Calculated properties

monoclinic CsBC2F8(010) slab (No. 11), 11.3 Å film by HSE → average nearest-neighbor distance 1.510 angstrom, slab thickness d between the centres of the outermost atoms 10.38 angstrom, minimum interatomic distance 1.349 angstrom
Sr2CaGa2Ge2 (Immm), (010) surface, 11.6 Å film by HSE → calculated band gap 0.00 eV
tetragonal VPd2Ag(110) slab (No. 123), 9.8 Å film by HSE → near-Fermi-level density of states (DOS, window half-width ≈ 0.2 eV) 0.546 states/eV per atom
hexagonal Fr2RbSb (No. 194) by r2SCAN+D3(BJ) → calculated minimum vertical band gap 0.386 eV
monoclinic Hf4Ta2Al3C3 (No. 15), neutral V_Hf defect (site 1 of 2), 24-atom cell by GGA-PBEsol → near-Fermi-level density of states (DOS, window half-width ≈ 0.4 eV) 0.420 states/eV per atom
monoclinic Ag2BrCl3 (No. 6), isolated sheet, 2 layers by r2SCAN+D4 (remark: doubtful) → E_vac − EF 7.01 eV
orthorhombic Ba2CuGeSi2 (No. 69), neutral V_Ba defect (next to 2 Cu, 2 Ge and 8 Si), 24-atom cell, from the pure elements by GGA-PBEsol → E_f 3.43 eV
tetragonal Rb2ZrCl4Br2(101) slab (No. 87), 17.9 Å film by r2SCAN+rVV10 (remark: doubtful: it includes the strain energy of another functional's geometry) → surface formation energy 0.13 J m-2
orthorhombic CaAg2SiSe4(100) slab (No. 23), 14.1 Å film by HISS → conduction band minimum below the vacuum level 4.29 eV
monoclinic ScWN3(010) slab (No. 11), 3.5 Å film by r²SCAN → VBM depth below vacuum 4.52 eV
rhombohedral Ba2CaBiO6 (No. 148) by MACE-MPA-0 (machine-learned potential) (remark: without LO-TO splitting) → top zone-centre optical mode 593 1/cm
tetragonal LiRaAgAs2 (No. 119), Sb_As defect, 1 in 10 by r²SCAN → near-Fermi-level density of states (DOS, window half-width ≈ 0.4 eV) 0.183 states/eV per atom
orthorhombic Co2PtNi2Al3 (No. 65), neutral V_Co defect, 32-atom cell, from the pure elements by mBEEF (remark: doubtful: it includes the strain energy of another functional's geometry) → E_f -0.96 eV
Ba3Pd3Cu (C2/m) by GGA-PBEsol → cell volume per atom 26.6 Å³ per atom
monoclinic MnBeTe2 (No. 8) by LDA (remark: not the ground state) → largest atomic spin magnetic moment 4.222 μB
hexagonal Sc10In3Te3 (No. 189) by r²SCAN → near-Fermi-level density of states (DOS, window half-width ≈ 0.4 eV) 0.772 states/eV per atom